* low-density a-InGaZnO<sub>4</sub> (ρ = 5.53 g/cm³), Ga atom (bonded to 5 O; 3.77 Å from the defect) at interstitial H (charge -1; as a hydroxyl; nearest metals Zn at 2.5 Å, Zn at 2.5 Å, In at 2.6 Å, Ga at 2.7 Å and Ga at 2.9 Å): LAK on r2SCAN geometries (remark: such values missed their lab check; a learned potential made the glass; metals trap two of the electrons, and in HSE06 such forms are almost never as stable as charge +1) ⁷¹Ga quadrupolar coupling constant C_Q 20.7 MHz
* amorphous form of Ga<sub>2</sub>O<sub>3</sub>, Ga atom (bonded to 4 O; 2.90 Å from the defect) at an O vacancy holding two H (charge +2; as one H on metal and a hydroxyl; the missing O was bonded to 3 Ga; nearest metals Ga at 1.8 Å, Ga at 1.9 Å, Ga at 2.2 Å, Ga at 2.8 Å and Ga at 2.9 Å): LAK on r2SCAN geometries (remark: such values missed their lab check; a learned potential made the glass) ⁷¹Ga quadrupolar coupling constant C_Q 26.8 MHz